Calculated properties

* O dangling bond (backed by one Si) near the interface of amorphous SiO2 on monolayer MoS2, within non-crystalline SiO2, 1.1 Å from interface no. 1: HISS (remark: one site in one model; a metastable level in HSE06; includes a wider rearrangement of the stack; the defect moves or rebonds away from this site; the same calculation in HSE06 missed its lab check) (+1/0) charge transition level above the VBM of monolayer MoS2 0.50 eV
* oxygen interstitial (O_i) in the vicinity of the monolayer MoS2/a-HfO2 interface, 0.2 Å into the monolayer MoS2 from interface 2, bonded to 1 Hf + 1 S at charge 0, bonded to 1 H + 2 Hf at charge -2: r2SCAN+rVV10 (remark: one site in one model; a metastable level in HSE06; the defect moves or rebonds away from this site; its depth differs with its charge; the same calculation in HSE06 missed its lab check) (-1/-2) charge transition level above the VBM of monolayer MoS2 1.09 eV
* O vacancy near the a-Al2O3/monolayer-MoS2 interface, within non-crystalline Al2O3, 1.5 Å from interface no. 1: r2SCAN+rVV10 (remark: one site in one model; one charge is only metastable; includes a wider rearrangement of the stack; a lower structure may be missing; the same calculation in HSE06 missed its lab check) (+2/+1) charge transition level above the VBM of monolayer MoS2 3.16 eV, (+2/0) charge transition level above the VBM of monolayer MoS2 2.55 eV